Simulation summary

Calculations on NbRhNi(100) in Amm2 (17.3 Å thick layer) with PBEsol yield a work function of 4.54 eV.
Calculations on La₂ScAg(110) in P4mm (20.1 Å thick layer) with PBEsol yield a work function of 3.09 eV.